When the reaction Ru(tmm)(CO)3 → Ru(tmm)(CO)2* + CO (Ru(tmm)(CO)3 = tricarbonyl(trimethylenemethane)ruthenium) at a full inhibitor layer of HCOOH (bound by HCOOH + OH* → CHO2* + H2O; 4.1 per nm²), less one molecule per cell, on amorphous SiO2 with 4.1 OH per nm² (1.45 nm² cell, gas at 10 Pa) is calculated with transition-state theory on r²SCAN+rVV10 (remark: not checked against measurements; one patch of a glass that a learned potential made; the slab has a lower form; with estimated vibrations), the common logarithm of the net per-site reaction rate in s⁻¹ at 150 °C, competition from other reactions ignored is -17.9, the common logarithm of the net per-site reaction rate in s⁻¹ at 250 °C, competition from other reactions ignored is -14.8 and the common logarithm of the net per-site reaction rate in s⁻¹ at 350 °C, competition from other reactions ignored is -12.7.

When the reaction N-H* + RuO4 → N-RuO3(OH)* on NH2/NH-terminated amorphous Si3N4 (4.3 NH2/nm², 4.3 NH/nm²) (in-plane cell area 1.16 nm², pressure of the gas 10 Pa) is calculated with transition-state theory on HSE06-D3(BJ)//r²SCAN+rVV10 (remark: r2SCAN+rVV10 missed its lab check on sticking probabilities; a lower path may exist; a spin crossing wasn't calculated; an electron probably moves on adsorption; its edge-sharing tetrahedra may be unusually reactive; its electronic state is in doubt; one patch of a glass that a learned potential made; the product can fall back, so it assumes a further step that takes 1 s; the slab has a lower form; with estimated vibrations), the common logarithm of the net per-site reaction rate in s⁻¹ at 150 °C, competition from other reactions ignored is -14.4, the common logarithm of the net per-site reaction rate in s⁻¹ at 250 °C, competition from other reactions ignored is -14.2, the common logarithm of the net per-site reaction rate in s⁻¹ at 350 °C, competition from other reactions ignored is -14.0 and the common logarithm of the net per-site reaction rate in s⁻¹ at 450 °C, competition from other reactions ignored is -13.9.